At the r²SCAN+rVV10 level, Cs$_5$IBr$_4$ [Immm] shows an average electron effective mass of 0.38 m0.

According to r²SCAN+rVV10, LaBr$_2$Cl [P2$_1$/m] has an average electron effective mass of 39.00 m0.

According to r²SCAN+rVV10, Pb$_3$Se$_2$S [Immm] has an average electron effective mass of 0.17 m0.

According to DFT-r2SCAN, IrRb$_2$O$_2$F$_4$ [C2/m] has an average electron effective mass of 43.00 m0.

At the DFT-r2SCAN level, Cr5Ga [Cmmm] shows an average electron effective mass of 0.97 m0.

At the r²SCAN+U level, Pu$_2$CoCuO$_8$ [Cmmm] shows an average electron effective mass of 4.30 m0.

According to DFT-r2SCAN, WO$_8$P$_2$ [Pnma] has an average electron effective mass of 1.40 m0.

According to r²SCAN+rVV10, PuS$_2$I$_2$ [C2/m] has an average electron effective mass of 41.00 m0.

According to DFT-r2SCAN, TiAg$_2$CaF$_8$ [P2/m] has an average electron effective mass of 28.00 m0.

According to DFT-r2SCAN, FrSrB$_3$H$_{12}$ [P2$_1$2$_1$2] has an average electron effective mass of 0.76 m0.

According to DFT-r2SCAN, GaAgGeS$_4$ [I$\bar{4}$] has an average electron effective mass of 0.33 m0.

At the r²SCAN+rVV10 level, BiSr$_3$P [P2$_1$/c] shows an average electron effective mass of 0.20 m0.

At the DFT-r2SCAN level, Al$_4$GeO$_8$ [C2/m] shows an average electron effective mass of 0.44 m0.

According to r²SCAN+rVV10, UHBr$_2$ [R3m] has an average electron effective mass of 2.10 m0.

At the r²SCAN+rVV10 level, NbTlRbBr$_6$ [C2/c] shows an average electron effective mass of 5.20 m0.

At the r²SCAN+U level, Sr4CoTaO8 [Cmmm] shows an average electron effective mass of 0.72 m0.